Calculated properties

NbSBr [P21/m] by HSE06 -> calculated band gap 0.00 eV
ScVCrB6 [Pmma] by GGA-PBE -> net moment 0.00 μB/atom
RbAuAs2 [Cmce] by r2SCAN+rVV10 -> density 6.51 g/cm³, cohesive energy 3.06 eV/atom
Eu(OH)Cl [P63mc] by GGA-PBE -> volume 19.2 Å³/atom
Na4BiAlO6 [C2] by DD-r2SCANH with spin-orbit coupling -> calculated band gap 4.59 eV
LaCo3Si2 [Imma] by r²SCAN -> density 7.30 g/cm³, energy above competing phases 37 meV/atom, cohesive energy 5.08 eV/atom, states at Fermi level 0.24 per eV per atom
MnF3 [C2/c], element: Mn by r2SCAN+U+V (U and V by linear response) -> largest moment of an atom by r2SCAN+U+V 3.34 μB
LaIr2B3 [P6/mmm] by r²SCAN -> density 11.34 g/cm³, energy above competing phases 707 meV/atom, cohesive energy 6.17 eV/atom, states at Fermi level 0.52 per eV per atom